Calculated properties

amorphous InGaZnO4 with a low mass density of 5.24 g cm⁻³, O atom (bonded to 1 In, 1 Ga and 1 Zn at 1.84 to 2.08 Å) (the lower in coupling of 2 such), no defects, quench #5 / r²SCAN with semicore states (remark: such values missed their lab check; a learned potential made the glass; the sign means little, as η is near 1) / ¹⁷O quadrupolar coupling constant C_Q -4.71 MHz